First-principles data

compound	symmetry	theory	electric field gradient V_zz at Fe [×10²¹ V/m²]	quadrupole asymmetry parameter for iron	electric field gradient V_zz at Ru [×10²¹ V/m²]	quadrupole asymmetry parameter for ruthenium	magnitude of C_Q(Ru) [MHz]	highest Ru NQR frequency [MHz]
FeNi14Ru	Amm2	r²SCAN	-3.24	0.01	-2.45	0.12	27.2	8.14